Simulation summary

compound & space group & case & functional & remark & energy of substitution [eV] \\
\hline
Mo2V2S7Se & P1 & P substituting for S (site 1 of 7), 1 in 14 & HSE06+D3(BJ) & - & 1.82 \\
WTi$_2$VC$_4$ & No. 166 & Fe dopant on a W site, 1 of 4 replaced & HSE06 & - & 2.11 \\
Y2CoS2Te2O14 & P-1 & Hf substituting for Y, 1 in 4 & HSE06 & doubtful: it includes the strain energy of another functional's geometry & 2.52 \\
La$_6$Sn$_2$NO & No. 225 & C dopant on a N site, 1 of 4 replaced & r2SCAN & - & 2.41 \\
Ta$_2$Ti$_3$C$_5$ & No. 166 & N dopant on a C site (next to 6 Ti), 1 of 20 replaced & r²SCAN+SOC & doubtful: it includes the strain energy of another functional's geometry & -1.94 \\
La$_2$MoO$_6$ & No. 142 & Na dopant on a Mo site, 1 of 4 replaced & WC & doubtful: it includes the strain energy of another functional's geometry & 10.83 \\
BaIrF6 & R-3m & La substituting for Ba, 1 in 8 & r2SCAN & doubtful: the run may have ended in a false, metastable or unconverged electronic or spin state & -2.66 \\
NaBH$_3$ & No. 2 & K dopant on a Na site, 1 of 12 replaced & PBEsol+D3(BJ) & doubtful: it includes the strain energy of another functional's geometry & -0.16 \\